Calculated properties

W3MoN4 (P-6m2) by PET-OMAD-S (machine-learned potential) => cell volume per atom 10 Å3/atom